Computed values

Within r2SCAN meta-GGA, P substituting for Cu at the metastable form of the coincidence interface of Al-terminated θ-CuAl₂(001) with Ta-terminated WC-type TaN(0001) (one solute atom per 1.08 nm², matched at 3:15 surface cells, rotated by 15°, TaN strained by 0.1% and -3.7%) (remark: not checked against measurements; an idealized interface, with no sites tried inside the TaN; the clean interface may be only metastable; the fracture surfaces are metastable; a lower, rearranged form isn't counted; the host has moments that may be an artifact; the conductor would break within itself first) is found to have a bulk-to-free-surface segregation energy of a substitutional solute, bulk CuAl₂ to CuAl₂ fracture surface (negative ⇒ segregation favoured) of -2.14 eV.